We ran rev-vdW-DF2 on VMoSeTe3 [P3m1, trigonal] (on the lattice of WMoSeTe3) and found that its total magnetic moment per atom is 0.14 Bohr magnetons per atom.
We ran DFT-PBE on MoVSe4 [P-6m2, hexagonal] and found that its total magnetic moment per atom is 0.16 Bohr magnetons per atom.
We ran PBE+D3(BJ) on VZrS4 [P2/m, monoclinic] and found that its total magnetic moment per atom is 0.17 Bohr magnetons per atom.
When Ca3V2O8 [C2/m, monoclinic] is calculated with DFT-r2SCAN, the total magnetic moment per atom is 0.00 Bohr magnetons per atom.